Computed values

Formula; Space group; Case; experimental value; Functional; Remark; Result
KRe3O2N4; Amm2; -; -; r2SCAN+rVV10; -; "density 8.07 g/cm³; energy above competing phases 1 meV/atom; cohesive energy 5.74 eV/atom"
HgKSbSr; F-43m; -; -; HSE06; -; calculated band gap 1.37 eV
K3Np4O12; P4mm; -; -; r²SCAN; the magnetic order is undecided; largest atomic moment 2.07 μB
WOsB; Fddd; no spin; -; r²SCAN; -; volume 11.7 Å³ per atom
BaF2; P42/mnm; -; "BaF2 (Fm-3m): cohesive energy 366.7 kcal/mol; BaF2 (fluorite, Fm-3m): density 4.89 g/cm³ (single crystal)"; r²SCAN; -; "density 4.07 g/cm³; cohesive energy 5.30 eV/atom"
Hg3Li8S6; C2; -; -; r2SCAN+rVV10; -; energy of formation -1.08 eV per atom
Cl4KLu; P2/c; -; -; GGA-PBE; -; volume 32.8 Å³ per atom
K3SbTe4; I-43m; -; -; r²SCAN; -; net moment 0.00 μB per atom